Calculations on the reaction Ru(chd)(CO)3 → Ru(chd)(CO)2* + CO (Ru(chd)(CO)3 = tricarbonyl(1,3-cyclohexadiene)ruthenium) at a full inhibitor layer of acetic acid (bound by AcOH + OH* → C2H3O2* + H2O; 0.7 per nm²) on methylated amorphous SiO2 (a model of SiOCH), with 2.8 Si-CH3 and 1.4 OH per nm² (1.45 nm² cell, gas at 10 Pa) with transition-state theory on optB88-vdW//r²SCAN+rVV10 (remark: not checked against measurements; one patch of a glass that a learned potential made; the slab may have a lower form; with estimated vibrations) yield a −k$_B$ d ln k$_{des}$/d(1/T) of the gaseous product at 250 °C of 0.30 eV and a log10 of the desorption rate constant of the gaseous product in s⁻¹ at 250 °C of 11.8.